At the rev-vdW-DF2 level, Sb in place of one Ir atom 1.8 Å below the Ir(100) surface (remark: the real surface reconstructs, unlike this one; metastable, as the impurity lies over 1 eV lower away from the site) shows a Sb z-coordinate relative to the top atoms of the clean slab (positive towards vacuum) of -1.76 Å, an off-centre displacement of the antimony atom of 0.06 Å, a nearest-neighbor Sb–Ir distance of 2.69 Å, a q_Bader(Sb) of 1.06 e and a largest atomic displacement in the host lattice of 0.08 Å.

According to r²SCAN ΔSCF, an In atom (with a share of the trapped electrons; neighbours O at 2.13, 2.17 and 2.24 Å; nearest metal Zn at 2.61 Å; 1.51 Å from the defect) at an O vacancy (charge 0; the missing O was bonded to 1 In, 1 Ga and 2 Zn; nearest metals In at 1.5 Å, Zn at 2.2 Å, Zn at 2.3 Å, Ga at 2.7 Å and Zn at 3.5 Å) in amorphous indium gallium zinc oxide with an atomic ratio of In:Ga:Zn = 1:1:2 (remark: not checked against measurements; a learned potential made the glass) has an EB(In 3d) − ⟨EB(In 3d, defect-free film)⟩ of -0.16 eV.

At the rev-vdW-DF2 level, the reaction Ru(PhEt)(chd)* → Ru(chd)* + PhEt* on Ru(0001) precovered with 7.5 NH per nm² (1.59 nm² cell, PhEt: ethylbenzene, chd: 1,3-cyclohexadiene) (remark: this method missed its lab check on clean surfaces' barriers; DFT didn't follow the whole path) shows an activation barrier relative to the adsorbed reactant of 1.51 eV and a TS energy vs. gas-phase reactant of 0.53 eV.

According to rev-vdW-DF2, S in place of one Pd atom in the top plane of the Pd(111) surface (remark: this method missed its lab check on pure metals) has a substitutional formation energy E_f (μ_S from gaseous H2S minus H2, μ_Pd from bulk solid Pd) of -1.05 eV and a ΔE_seg (this site minus the equivalent site at 4.5 Å depth) of -0.99 eV.

At the HSE06 hybrid DFT level, La replacing C in 4H-SiC [P63mc, #186] (2b site, 4 Si neighbours, mean distance 1.88 Å, μi = μi(elemental phase)) (remark: a hybrid suits this metal reservoir poorly; not checked against measurements) shows a formation energy for EF in the middle of the band gap of 11.74 eV, a q minimizing the formation energy E_f(q) at EF = Eg/2 above the VBM of 2 e, a formation energy at the VBM for charge state +3 of 7.64 eV, a formation energy at the VBM for charge state +2 of 8.60 eV, a formation energy at the VBM for charge state +1 of 10.31 eV and a formation energy at the VBM for charge state 0 of 12.27 eV.

At the r²SCAN on r²SCAN+rVV10 geometries level, the adsorbed product of the step HfCl4 → HfCl3* + Cl* on clean (0001) surface of cobalt (adsorption density 1.19 nm⁻²) (remark: the product may have lower forms) shows a Φ (with adsorbate) of 4.95 eV.

According to HSE06 (relaxed in HSE06), an O vacancy in amorphous In-Ga-Zn oxide (In:Ga:Zn = 2:1:1) (171-atom sample no. 4, Fermi level at the conduction band minimum, against ½O2) (remark: a learned potential made the glass; not checked against measurements; the highest saddle's energy is only estimated; corrected for the glass's own relaxation) has a combined formation (lowest) and long-range migration energy, E_f + Eb, in the +2 charge state of 2.88 eV.

At the rev-vdW-DF2//r²SCAN+rVV10 level, the reaction HfCl4 → HfCl3* + Cl* at a full inhibitor layer of aniline (bound by aniline + OH* → C6H6N* + H2O; 4.2 per nm²) on amorphous HfO2 with 6.7 OH per nm² (1.19 nm² cell) (remark: not checked against measurements; one patch of a glass that a learned potential made; other bonds change too) shows an energy of the adsorbed products relative to the separated reactants of 1.16 eV.

According to optB88-vdW//rev-vdW-DF2, the reaction Ti(N(CH3)2)2(NH2)(Cp)* → Ti(N(CH3)2)(NH2)(Cp)* + N(CH3)2* on N/Ti-terminated TiN(100) (remark: the same calculation in rev-vdW-DF2 missed its lab check; the barrier may be too low, as DFT didn't follow the whole path) has an activation barrier relative to the adsorbed reactant of 0.40 eV.

At the r2SCAN meta-GGA level, an O atom (bonded to 1 In, 1 Ga and 1 Zn; 2.87 Å from the defect) at an O vacancy holding two H (charge 0; as two H on metals; the missing O was bonded to 2 In, 1 Ga and 1 Zn; nearest metals In at 2.1 Å, Zn at 2.2 Å, Ga at 2.3 Å, In at 2.6 Å and Zn at 3.0 Å) in amorphous form of InGaZnO4 (remark: not checked against measurements; a learned potential made the glass; with the core hole its sign may differ) shows an initial-state O 1s binding energy relative to the average for oxygen in the defect-free film of -0.39 eV and an O 1s BE shift (initial state only, same atom, defective minus pristine) of -0.11 eV.

According to RPBE//r²SCAN+rVV10, the ligand transfer O* + Hacac → O-H* + acac*, which hands acac to a top Al atom (originally bonded to 3 O) on bare a-Al2O3 (A = 1.11 nm² per surface cell) (remark: not checked against measurements; one patch of a glass that a learned potential made) has an E_ads before reaction (negative = bound) of -0.71 eV, a reaction energy from the separated reactants to the product of -1.51 eV and a reaction energy (from the separated reactants to the product, in the surface's lowest form found) of -2.13 eV.

According to r²SCAN+rVV10, a shorted ferroelectric capacitor with P4mm BaTiO3(001) meeting the terminal Ni plane of NiAl(001) at both interfaces (tFE = 17 cation layers, BaO-terminated, NiAl (CsCl type) strained to the FE lattice, sharp interfaces, single domain) (remark: not checked against measurements) has a lower principal misfit strain in the electrode fitted to the film (+ tensile, − compressive) of -1.8 % and an upper principal value of the electrode's lattice-mismatch strain when fitted to the film (positive if stretched) of -1.8 %.